Simulation summary

| formula | symmetry | system | theory | remark | result |
|---|---|---|---|---|---|
| clean Si(100)-p(2×2) surface with asymmetric dimers | - | surface Si atom (bonded to 3 Si, and to Cl and Mo of the adsorbate; 0.4 Å below the adsorbate-free surface's top heavy atom) beside reacted MoCl5 (split into Cl3Mo (on Si) and 2 × Cl (on Si)), coverage 0.85 per nm² | r2SCAN ΔSCF on r2SCAN+rVV10 geometries | its lab check passed, but had no case like this; other products may be lower | E_B(Si 2p3/2) (adsorbate-free surface E_vac = 0, calibrated to one experimental line) 104.86 eV; E_B(Si 2p3/2) − E_B(substrate Si 2p3/2) 0.62 eV; initial-state contribution to the substrate-referenced silicon 2p3/2 binding-energy shift 0.64 eV; core-hole screening contribution to the Si 2p3/2 BE shift relative to the substrate signal -0.02 eV |
| reaction RhCl(CO)2* → Rh(CO)2* + Cl* on Si-terminated MnP-type RhSi(011) (axes b < a < c) precovered with 7.6 Cl per nm² | - | 1.58 nm² cell | optB88-vdW//rev-vdW-DF2 | the same calculation in rev-vdW-DF2 missed its lab check on clean surfaces' barriers; the layer rearranges into a higher form than its reference, and a lower one may exist; any barrier to entering the layer is left out | apparent activation barrier, referenced to the gas-phase reactant -1.87 eV |
| gaseous SnMe(NMe2)3 | - | name: tris(dimethylamido)(methyl)tin | binary-encounter-Bethe (BEB) theory on G0W0 levels//ωB97X-D3(BJ) | not checked against measurements | total electron-impact ionization cross section at 50 eV 32.3 Å²; total electron-impact ionization cross section at 70 eV 33.9 Å²; total electron-impact ionization cross section at 100 eV 32.7 Å²; total electron-impact ionization cross section at 200 eV 25.6 Å²; total electron-impact ionization cross section at 500 eV 14.8 Å²; total electron-impact ionization cross section at 1000 eV 8.93 Å² |
| cubic C | Fd-3m | defect pair of a native carbon interstitial and magnesium on a lattice site, in its lowest form at each charge | DD-r2SCAN | - | minimum eigenvalue of the elastic dipole tensor P(q = -2), electron chemical potential at the VBM (positive for a defect that expands the host) 31.9 eV; second-largest principal value of the elastic dipole tensor P_ij at q = -2 with the Fermi level at the valence band edge (positive sign for expansion) 43.5 eV; largest elastic dipole eigenvalue at charge -2, Fermi energy at the valence-band maximum (positive if the lattice expands) 98.0 eV |
| HfZrO4 | Pc | La on Zr's site next to W on Hf's site, polar orthorhombic phase, Hf and Zr in alternate (001) planes, charge 0, spin 1/2, about C1 symmetry, nucleus: O with 1 W at 2.09 Å, 2 Zr at 2.15 to 2.37 Å and 1 Hf at 2.22 Å, 2.09 Å from the atom with the most spin | r2SCAN on HSE06 geometries | in a test radical the isotropic part was over 25% off the all-electron value | ¹⁷O Fermi contact term -4.05 MHz; A_dip(¹⁷O) (A∥ = A_iso + 2A_dip) -4.61 MHz |
| cubic BAs | - | nickel replacing boron, charge +1, no free-carrier scattering, 1e20 defects/cm³ | PBEsol (partly with r2SCAN force constants) + T-matrix and Boltzmann transport | the same calculation in r2SCAN missed its lab check on dopants that give free carriers; rough, as its electronic state depends on the k-points; the force constants are rough; sensitive to a small gap between the defect's levels | average phonon-defect scattering rate at 1.5 THz 6.3 ns⁻¹; average phonon-defect scattering rate at 2 THz 40 ns⁻¹; average phonon-defect scattering rate at 3 THz 210 ns⁻¹; average phonon-defect scattering rate at 4 THz 140 ns⁻¹; average phonon-defect scattering rate at 6 THz 72 ns⁻¹; average phonon-defect scattering rate at 8 THz 74 ns⁻¹ |
| In-Ga-Zn oxide (amorphous, 5:1:3 metal atomic ratio) | - | O atom (bonded to 2 In and 2 Zn at 1.99 to 2.27 Å) (the lower in coupling of 2 such), defect-free, quenched sample 5 | HSE06 on r2SCAN geometries | such values missed their lab check; a learned potential made the glass | ¹⁷O C_Q -1.62 MHz |
| wurtzite ZnO | P63mc | vanadium (V, which isn't a vacancy) on Zn's site, charge +1, spin 1, about C3v symmetry, nucleus: Zn with 4 O at 1.95 to 2.02 Å, 3.27 Å from the atom with the most spin, mean of 6 alike | DD-PBE0 on HSE06 geometries | - | ⁶⁷Zn quadrupolar coupling constant C_Q 10.5 MHz; spin density integrated over the atom's Voronoi cell 0.003 electrons |
| α-cristobalite SiO2(101) with 4.9 Q³ silanols/nm² | - | O atom (in C4H10O2Sb; bonded to C and Sb) of the adsorbed product of the step O-H* + Sb(OEt)3 → O-Sb(OEt)2* + EtOH, coverage 0.61 per nm² | r2SCAN on r2SCAN+rVV10 geometries | the product may have lower forms; less sure, as electrons probably drifted into a level that the hole pulls down | O Bader charge (core-hole state, incl. hole charge) -0.70 e; Bader electron gain ΔN of the adsorbate in response to core ionization (overestimates the transferred charge) 0.13 |
| AlH(CH3)2* → Al(CH3)2* + H* on NiAl(110) (Al/Ni-terminated) with 1.2 nm⁻² of preadsorbed 1,4-diisopropyl-1,4-diazabutadiene | - | 1.64 nm² cell, iPr-dad: 1,4-diisopropyl-1,4-diazabutadiene | harmonic transition-state theory on rev-vdW-DF2 | this method missed its lab check on clean surfaces' barriers | log10(k_1/s⁻¹), forward step, T = 200 °C 12.7; log10(k_1/s⁻¹), forward step, T = 300 °C 12.8; log10(k_1/s⁻¹), forward step, T = 400 °C 12.8; 300 °C reverse rate constant per site at unit coverages, log10(k/s⁻¹) 11.2; log10(reaction probability per collision from the gas) at 300 °C, site blocking by the layer ignored 0.0 |
| first transition state in the aqueous cleavage of the Si-C bond of SiH-CH2 at a corner of the cage Si4(CH2)6, whose other corners bear H (a cluster model of SiC) by HF | - | 3 further explicit waters, etchant at 1 mol/L, direct path with no adduct; at this point: 2 H transfers | ωB97M-V/SMD//B3LYP-D4 | - | Si-C Wiberg bond order (bond to the leaving group) 0.64; IAO charge on the central Si atom 1.24 e; IAO atomic charge on the departing C atom -1.07 e |
| bare NiSi(010), in the setting Pnma, whose b is the shortest axis | - | C atom (bonded to H, 2 C and Zr; one of 5 alike) of intact adsorbed ZrCp(NMe2)3, coverage 0.44 per nm² | PBEsol ΔSCF on r2SCAN+rVV10 geometries | not checked against measurements; the thin slab distorts; the surface is metastable, as it has a lower form; partly dissociated, with a bond stretched by over 18%; a charge-transfer final state, so the main line may lie higher | core-level C 1s binding-energy shift (relative to C bonded to H, 2 C and Zr in gaseous ZrCp(NMe2)3, after adding the adsorbate-free surface's work function) -0.26 eV |
| diffusion of O toward the bulk at the stepped Ir(211) surface | - | the most weakly bound atom of an adsorbed layer of 5.5 O atoms/nm² (4 per cell), with the others left on the surface, from its most stable site on the surface to that up to 2.15 Å deep | BEEF-vdW + harmonic transition-state theory on rescaled rev-vdW-DF2 geometries and vibrations | not checked against measurements; the highest saddle may be that of a move along the surface; rough, as the saddle is mainly a motion of other atoms; the saddle leads to a state with a displaced host atom | log10 k (k in s⁻¹) at 200 °C -9.3; log10 k (k in s⁻¹) at 300 °C -5.4; log10 k (k in s⁻¹) at 400 °C -2.7 |
| gaseous SiF3(SH) | - | name: trifluoro(sulfanyl)silane | G0W0@ωB97X-D3(BJ)//ωB97X-D3(BJ) | - | binding energy of occupied level 7 counted down from the HOMO, degenerate levels counted once 17.1 eV; binding energy of occupied level 8 counted down from the HOMO, degenerate levels counted once 17.8 eV; binding energy of occupied level 9 counted down from the HOMO, degenerate levels counted once 18.6 eV |
| gas-phase dissociation PGMEA → CH3OCH2C(CH3)OC(O)CH3 + H | - | parent molecule: 1-methoxy-2-propyl acetate | CCSD(T)//ωB97X-D3(BJ) | not checked against measurements | energy required to break the bond at T = 0 K 4.23 eV |
| cubic AlIr | Pm-3m | osmium replacing iridium | optB86b-vdW on r2SCAN geometries | not checked against measurements | solution energy of Os relative to bulk Os and bulk Ir 0.40 eV |
| Si0.5Ge0.5(100)-(2×1):Cl with one Cl per dimer atom | - | C atom (in C4H10AlO; bonded to 3 H and Al) of reacted AlMe2(OiPr) (split into C4H10AlClO (with Cl from the slab, with no bond to the surface) and CH3 (on Ge)), coverage 0.82 per nm² | PBEsol ΔSCF on r2SCAN+rVV10 geometries | not checked against measurements; one random arrangement of the alloy; other products may be lower | C 1s XPS chemical shift vs. gas-phase DMAI (its C bonded to 3 H and Al) -0.51 eV |
| interstitial H near the interface of Al2O3 on cation-terminated In0.5Ga0.5As(001) | - | 0.6 Å into the amorphous Al2O3 from interface 1, the upper cation-terminated (001) face of In0.5Ga0.5As against Al2O3, bonded to 1 O at charge +1, bonded to 1 O at charge -1 | r2SCAN | one site in one model; one charge is only metastable; includes a wider rearrangement of the stack; the H stays a proton, with its electrons on the stack's own atoms; not converged with the cell's size; the same calculation in HSE06 missed its lab check | (0/-1) charge transition level above the VBM of In0.5Ga0.5As 0.48 eV |
| amorphous GaF3 | - | ligand transfer F* + Si(CH3)4 → CH3* + SiF(CH3)3, which hands CH3 to a top Ga atom (originally bonded to 5 F), 1.39 nm² cell | r2SCAN+rVV10 | one site of one small amorphous model | ΔE_ZPE for the barrier measured from the adsorbed state -0.01 eV; ZPE(TS) − ZPE(separated reactants) -0.01 eV; ZPE correction to the adsorption energy before reaction 0 eV |
| amorphous MgAl2O4 | - | one H2 molecule, at one cell's bottleneck, in a ring of 3 Al, 1 Mg and 4 O atoms, centred 1.68 Å from the nearest atom of the undisturbed glass, closest contact H to Al 1.89 Å, at the transition state | r2SCAN+rVV10 | a learned potential made the glass | q_Bader(molecule) -0.07 e; molecular bond length 0.740 Å; maximum displacement d_max of any glass atom 0.36 Å; glass deformation energy E_def 0.49 eV |
| manganese at the coincidence-lattice interface of molybdenum (110) with the nitrogen-terminated (0001) face of WC-type TaN | - | one solute atom per 1.05 nm², matched at 15:14 surface cells, rotated by 0.4°, TaN strained by 1.4% and -0.7% | r2SCAN | not checked against measurements; an idealized interface, with no sites tried inside the TaN | minimum segregation energy over all sites, relative to a substitutional site in bulk Mo (negative if bound) -0.34 eV |
| SiH2I2* → SiH2I* + I* on Co/Si-terminated CoSi(100) with 3.4 preadsorbed CO per nm² | - | 1.17 nm² cell | rev-vdW-DF2 | this method missed its lab check on clean surfaces' barriers | reverse barrier referenced to the products adsorbed separately 1.20 eV; apparent activation barrier, referenced to the gas-phase reactant -1.93 eV; transition-state energy relative to that on the clean surface, both referenced to the gas phase 0.47 eV |
| zinc-blende GaP | F-43m | fluorine replacing phosphorus, neutral, F relaxed off the site, like an interstitial beside a vacancy | HSE06 (partly with r2SCAN force constants) + T-matrix | not checked against measurements | lowest phonon scattering resonance frequency (sharp or broad) from phase-shift analysis 2.2 THz |
| gaseous Ga(OAc) | - | name: (acetato)gallium | G0W0@ωB97X-D3(BJ)//ωB97X-D3(BJ) | not checked against measurements | binding energy of occupied level 2 counted down from the HOMO, degenerate levels counted once 11.1 eV; binding energy of occupied level 3 counted down from the HOMO, degenerate levels counted once 13.2 eV; binding energy of occupied level 4 counted down from the HOMO, degenerate levels counted once 13.9 eV; binding energy of occupied level 5 counted down from the HOMO, degenerate levels counted once 14.5 eV; binding energy of occupied level 6 counted down from the HOMO, degenerate levels counted once 16.0 eV; binding energy of occupied level 7 counted down from the HOMO, degenerate levels counted once 16.2 eV |